[LAK on r2SCAN geometries] InN (P63mc) at a doping level of 2.0×10²¹ cm⁻³ (6.25% substitution of In by Si), periodic dopants in the neutral charge state, lattice vectors of the r2SCAN-relaxed undoped host, spin-orbit effects omitted (remark: not checked against measurements): dopant scattering potential for electrons (rms matrix element times cell volume, between states 0.55 Å⁻¹ apart and 1.44 eV from the band edge) = 34 eV Å³
[r2SCAN] ZnO (P63mc) at a doping level of 2.6×10²¹ cm⁻³ (6.25% substitution of Zn by Mn), periodic dopants in the neutral charge state, lattice vectors of the r2SCAN-relaxed undoped host, spin-orbit effects omitted (remark: not checked against measurements): dopant scattering potential for electrons (rms matrix element times cell volume, between states 0.60 Å⁻¹ apart and 1.05 eV from the band edge) = 23 eV Å³